Simulation summary

r2SCAN+D3(BJ) gives tetragonal ordered Cs₀.₂Rb₀.₈Br(100) (space group I4/mmm) (9.8 Å thin film) a calculated Eg of 4.47 eV.